Computed values

1. 4H-SiC (P6_3mc), defect pair of magnesium replacing silicon and magnesium replacing silicon, on the hexagonal site of Si and the quasi-cubic site of Si, net spin 2 μB at charge 0 and 3 μB at charge -1, in a metastable form at charge -1: HSE06 (remark: the spin is unsure; may be a broken-symmetry spin state; from an extrapolated curve; such barriers missed their lab check, and real ones can be far lower) ΔEb for hole capture, q = -1 (classical, from potential energy curves along the configuration coordinate) 0.23 eV
2. anatase (TiO2), titanium vacancy, net spin 1 μB at charge -3 and 0 μB at charge -4: HSE06 (remark: one charge is never the lowest (negative U); such barriers missed their lab check, and real ones can be far lower) classical electron trapping barrier from configuration-coordinate potential energy curves, defect charge -3 before capture 0.12 eV
3. ordered Hf0.5Zr0.5O2 (Pc), nitrogen replacing oxygen, on the O site with 2 Hf + 2 Zr neighbours at a mean 2.19 Å, net spin 1 μB at charge 0 and 0 μB at charge -1, in a metastable form at charge 0: HSE06 (remark: one charge is never the lowest (negative U); the host also self-traps holes; from an extrapolated curve; such barriers missed their lab check, and real ones can be far lower) ΔEb for hole capture, q = -1 (classical, from potential energy curves along the configuration coordinate) 0.04 eV
4. bixbyite Y2O3, germanium replacing yttrium, on the Y site with 6 O neighbours at a mean 2.28 Å, net spin 1 μB at charge -2 and 0 μB at charge -3: HISS (remark: such barriers missed their lab check, and real ones can be far lower) classical electron trapping barrier from configuration-coordinate potential energy curves, defect charge -2 before capture 0.08 eV, Marcus activation energy for electron capture by the defect in charge state -2 0.08 eV
5. InP, ruthenium replacing indium, net spin 0 μB at charge +1 and 1 μB at charge 0: r2SCAN (remark: from an extrapolated curve; such barriers missed their lab check, and real ones can be far lower) classical electron trapping barrier from configuration-coordinate potential energy curves, defect charge +1 before capture 0.06 eV
6. Si, defect pair of aluminum at a substitutional site and platinum at a substitutional site, net spin 0 μB at charge +1 and 1 μB at charge 0: HSE06 (remark: from an extrapolated curve; such barriers missed their lab check, and real ones can be far lower) classical electron trapping barrier from configuration-coordinate potential energy curves, defect charge +1 before capture 0.84 eV
7. GaAs, defect pair of sulfur replacing arsenic and a gallium vacancy, net spin 1 μB at charge -1 and 0 μB at charge -2: HSE06 (remark: from an extrapolated curve; such barriers missed their lab check, and real ones can be far lower) ΔEb for hole capture, q = -2 (classical, from potential energy curves along the configuration coordinate) 0.31 eV
8. argutite (GeO2), iridium replacing germanium, net spin 2 μB at charge +1 and 1 μB at charge 0: HISS (remark: such barriers missed their lab check, and real ones can be far lower) classical electron trapping barrier from configuration-coordinate potential energy curves, defect charge +1 before capture 1.83 eV, Marcus activation energy for electron capture by the defect in charge state +1 1.84 eV, ΔEb for hole capture, q = 0 (classical, from potential energy curves along the configuration coordinate) 0.33 eV, Marcus barrier height for hole trapping at the defect with charge 0 0.32 eV
9. InGaZnO4 (P2/m), defect pair of lithium replacing zinc and nitrogen replacing oxygen, with its cations ordered, on the O site with 2 Ga + 2 Zn neighbours at a mean 2.03 Å, net spin 2 μB at charge +2 and 1 μB at charge +1, in a metastable form at charge +1: DD-r²SCAN (remark: one charge is never the lowest (negative U); one vibration describes it poorly; such barriers missed their lab check, and real ones can be far lower) classical electron trapping barrier from configuration-coordinate potential energy curves, defect charge +2 before capture 0.09 eV, Marcus activation energy for electron capture by the defect in charge state +2 0.07 eV, Marcus barrier height for hole trapping at the defect with charge +1 0.01 eV
10. alpha-Al2O3 (R-3c), defect pair of gallium replacing aluminum and hydrogen in an interstitial position, net spin 0 μB at charge -1 and 1 μB at charge -2: r2SCAN (remark: from an extrapolated curve; such barriers missed their lab check, and real ones can be far lower) classical electron trapping barrier from configuration-coordinate potential energy curves, defect charge -1 before capture 0.36 eV, Marcus activation energy for electron capture by the defect in charge state -1 0.35 eV
11. romarchite (SnO), oxygen vacancy, net spin 1 μB at charge +1 and 0 μB at charge 0: DD-r²SCAN (remark: one charge is never the lowest (negative U); from an extrapolated curve; such barriers missed their lab check, and real ones can be far lower) classical electron trapping barrier from configuration-coordinate potential energy curves, defect charge +1 before capture 0.03 eV
12. bixbyite Sc2O3, magnesium replacing scandium, on the Sc site with 6 O neighbours at a mean 2.12 Å, net spin 2 μB at charge +1 and 1 μB at charge 0: DD-r²SCAN (remark: the same atoms are lower as another defect; from an extrapolated curve; such barriers missed their lab check, and real ones can be far lower) ΔEb for hole capture, q = 0 (classical, from potential energy curves along the configuration coordinate) 0.01 eV, Marcus barrier height for hole trapping at the defect with charge 0 0.02 eV
13. monoclinic Ga2O3, defect pair of nitrogen replacing oxygen and hydrogen in an interstitial position, on the O site with 3 Ga neighbours at a mean 1.91 Å, net spin 1 μB at charge +3 and 0 μB at charge +2, in a metastable form at charge +2: HISS (remark: the pair isn't bound at some charges; the host also self-traps holes; such barriers missed their lab check, and real ones can be far lower) ΔEb for hole capture, q = +2 (classical, from potential energy curves along the configuration coordinate) 0.04 eV, Marcus barrier height for hole trapping at the defect with charge +2 0.09 eV
14. GaN, tantalum in an interstitial position, net spin 1 μB at charge +4 and 0 μB at charge +3, in a metastable form at charge +4: r2SCAN (remark: the same atoms are lower as another defect; an unsure charge correction; from an extrapolated curve; such barriers missed their lab check, and real ones can be far lower) classical electron trapping barrier from configuration-coordinate potential energy curves, defect charge +4 before capture 0.83 eV
15. MgO, gallium replacing magnesium, net spin 0 μB at charge +1 and 1 μB at charge 0: HISS (remark: one charge is never the lowest (negative U); from an extrapolated curve; such barriers missed their lab check, and real ones can be far lower) classical electron trapping barrier from configuration-coordinate potential energy curves, defect charge +1 before capture 0.11 eV, Marcus activation energy for electron capture by the defect in charge state +1 0.12 eV
16. AlN, defect pair of germanium replacing aluminum and a nitrogen vacancy, net spin 1 μB at charge -1 and 0 μB at charge -2, in a metastable form at charge -1: HISS (remark: one charge is never the lowest (negative U); such barriers missed their lab check, and real ones can be far lower) classical electron trapping barrier from configuration-coordinate potential energy curves, defect charge -1 before capture 0.24 eV, Marcus activation energy for electron capture by the defect in charge state -1 0.20 eV
17. bixbyite In2O3 (Ia-3), Hf on In's site next to a vacancy of O, on the In site with 6 O neighbours at a mean 2.19 Å, net spin 1 μB at charge +2 and 0 μB at charge +1: HISS (remark: the pair isn't bound at some charges; the host also self-traps holes; such barriers missed their lab check, and real ones can be far lower) ΔEb for hole capture, q = +1 (classical, from potential energy curves along the configuration coordinate) 0.95 eV
18. ZnO, arsenic replacing oxygen, net spin 1 μB at charge 0 and 0 μB at charge -1: r2SCAN (remark: from an extrapolated curve; such barriers missed their lab check, and real ones can be far lower) ΔEb for hole capture, q = -1 (classical, from potential energy curves along the configuration coordinate) 0.21 eV
19. HfSiO4 (I41/amd), Co on Hf's site, net spin 5 μB at charge 0 and 4 μB at charge -1: r2SCAN (remark: the carrier changes its orbital on the way; from an extrapolated curve; such barriers missed their lab check, and real ones can be far lower) ΔEb for hole capture, q = -1 (classical, from potential energy curves along the configuration coordinate) 0.00 eV, Marcus barrier height for hole trapping at the defect with charge -1 0.00 eV
20. tetragonal SrTiO3 (I4/mcm), copper replacing titanium, net spin 0 μB at charge +1 and 1 μB at charge 0: r2SCAN (remark: depends on the cell's size; may include a distortion of the host itself; such barriers missed their lab check, and real ones can be far lower) classical electron trapping barrier from configuration-coordinate potential energy curves, defect charge +1 before capture 0.10 eV, Marcus activation energy for electron capture by the defect in charge state +1 0.16 eV, ΔEb for hole capture, q = 0 (classical, from potential energy curves along the configuration coordinate) 0.03 eV, Marcus barrier height for hole trapping at the defect with charge 0 0.04 eV
21. hexagonal La2O3 (P-3m1), bismuth replacing lanthanum, net spin 0 μB at charge +2 and 1 μB at charge +1: DD-r²SCAN (remark: one charge is never the lowest (negative U); one vibration describes it poorly; the host also self-traps holes; such barriers missed their lab check, and real ones can be far lower) ΔEb for hole capture, q = +1 (classical, from potential energy curves along the configuration coordinate) 0.06 eV, Marcus barrier height for hole trapping at the defect with charge +1 0.03 eV
22. monoclinic ZrO2 (P2_1/c), carbon replacing oxygen, on the O site with 4 Zr neighbours at a mean 2.21 Å, net spin 1 μB at charge +1 and 0 μB at charge 0, in a metastable form at charge +1: HISS (remark: one charge is never the lowest (negative U); the host also self-traps holes; such barriers missed their lab check, and real ones can be far lower) ΔEb for hole capture, q = 0 (classical, from potential energy curves along the configuration coordinate) 1.13 eV, Marcus barrier height for hole trapping at the defect with charge 0 1.08 eV
23. α-quartz SiO2, defect pair of aluminum replacing silicon and zirconium replacing silicon, net spin 1 μB at charge 0 and 0 μB at charge -1: DD-r²SCAN (remark: the pair isn't bound at some charges; from an extrapolated curve; such barriers missed their lab check, and real ones can be far lower) ΔEb for hole capture, q = -1 (classical, from potential energy curves along the configuration coordinate) 0.64 eV
24. rutile SnO2, nitrogen replacing oxygen, net spin 1 μB at charge +4 and 2 μB at charge +3, in a metastable form at charge +4: DD-r²SCAN (remark: it has rearranged away from the named sites; the same atoms are lower as another defect; one charge is never the lowest (negative U); an unsure charge correction; one vibration describes it poorly; such barriers missed their lab check, and real ones can be far lower) ΔEb for hole capture, q = +3 (classical, from potential energy curves along the configuration coordinate) 0.39 eV